Task: estimate the r²SCAN result for Ga3AlPN3 (Pm) (remark: doubtful: the gap is so narrow that the bands may be inverted).
Answer: mean electron effective mass 0.21 electron masses

Task: estimate the PBEsol result for Cs3KRb2Au3Cl3 (Cm).
Answer: mean electron effective mass 0.43 electron masses

Q: What does MN15-L give for CaNbOsGa (F-43m)?
A: The mean electron effective mass is 0.16 electron masses.

Task: estimate the PBEsol result for CuCNTe (P63mc).
Answer: mean electron effective mass 0.67 electron masses

Q: What does LDA give for InGa3Te10 (Cm)?
A: The mean electron effective mass is 0.29 electron masses.

Task: estimate the BEEF-vdW result for Pb4CdTeSe4 (I4/m).
Answer: mean electron effective mass 0.21 electron masses

Q: What does SOGGA11 give for SrBe2P2 (I4/mmm)?
A: The mean electron effective mass is 0.29 electron masses.

Q: What does r²SCAN give for Cs2Al2P2S (C2/m)?
A: The mean electron effective mass is 0.40 electron masses.

Q: What does r²SCAN+D4 give for MgCd3S3Te (Pmn21)?
A: The mean electron effective mass is 0.18 electron masses.

Q: What does PBEsol give for In2HfO5 (Cmcm)?
A: The mean electron effective mass is 0.32 electron masses.

Task: estimate the PBEsol result for BeMgSi2As4 (I-42m).
Answer: mean electron effective mass 0.16 electron masses

Q: What does mTASK give for MgCd3Hg2Te6 (P3m1)?
A: The mean electron effective mass is 0.10 electron masses.

Q: What does PBEsol give for Mg2Pb3S4Se (R3m)?
A: The mean electron effective mass is 0.58 electron masses.

Task: estimate the LAK result for Al4P3As (Pmm2).
Answer: mean electron effective mass 0.33 electron masses

Task: estimate the r²SCAN result for MgBiSe2Br (C2/m).
Answer: mean electron effective mass 0.33 electron masses

Task: estimate the N12 result for Cs2CaCdSb2 (P-4m2).
Answer: mean electron effective mass 0.13 electron masses

Q: What does SCAN+rVV10 give for In6P5As (P-4m2)?
A: The mean electron effective mass is 0.06 electron masses.

Task: estimate the HSE06 result for AuLi2PSe4 (I-42m).
Answer: mean electron effective mass 0.20 electron masses

Task: estimate the r²SCAN+SOC result for BaSrSnS4 (Ama2).
Answer: mean electron effective mass 0.52 electron masses

Task: estimate the PBEsol result for RbClF2 (R-3m).
Answer: mean electron effective mass 1.33 electron masses

Task: estimate the PBEsol result for LiCa2NTe (P4/mmm) (remark: doubtful: the gap is so narrow that the bands may be inverted).
Answer: mean electron effective mass 0.23 electron masses

Task: estimate the SCAN result for RbCaSbI6 (P312).
Answer: mean electron effective mass 1.15 electron masses

Task: estimate the BLYP result for NaAgMgSnS4 (I-4).
Answer: mean electron effective mass 0.26 electron masses

Q: What does r²SCAN+rVV10 give for YAlI4 (C2/m) (remark: doubtful)?
A: The mean electron effective mass is 0.89 electron masses.

Task: estimate the PBEsol result for potassium metaarsenate (R-3).
Answer: mean electron effective mass 0.48 electron masses

Task: estimate the r²SCAN result for LiNbIrGa (F-43m).
Answer: mean electron effective mass 0.30 electron masses

Q: What does r²SCAN give for Ba2TlInSb2 (Cm) (remark: doubtful)?
A: The mean electron effective mass is 0.47 electron masses.

Task: estimate the r²SCAN result for NaCdPS4 (I-4).
Answer: mean electron effective mass 0.45 electron masses

Q: What does mTASK give for ScSiSe3 (R-3)?
A: The mean electron effective mass is 0.82 electron masses.

Q: What does MS-B86bl give for YAlCO (P63mc)?
A: The mean electron effective mass is 0.48 electron masses.

Task: estimate the PBEsol result for Pb3MgS4 (R-3m) (remark: doubtful: the gap is so narrow that the bands may be inverted).
Answer: mean electron effective mass 0.26 electron masses

Task: estimate the LDA result for KRbTe (F-43m).
Answer: mean electron effective mass 0.28 electron masses